low-density amorphous InGaZnO$_4$ (5.24 g/cm³), Zn atom (with a share of the trapped electrons; neighbours O at 2.03, 2.13 and 2.15 Å; nearest metal Ga at 2.51 Å; 1.64 Å from the defect) at an O vacancy holding one H (charge -1; as H on metal; the missing O was bonded to 1 Ga and 2 Zn; nearest metals Zn at 1.6 Å, Ga at 1.7 Å, Zn at 2.1 Å, Zn at 2.8 Å and Zn at 3.7 Å) by HSE06 on r²SCAN geometries (remark: such values missed their lab check; a learned potential made the glass; it may ionize in a larger cell; metals trap two of the electrons, and in HSE06 such forms are almost never as stable as charge +1) -> ⁶⁷Zn quadrupole coupling constant (C_Q) -22.5 MHz, asymmetry parameter η of the electric field gradient tensor 0.77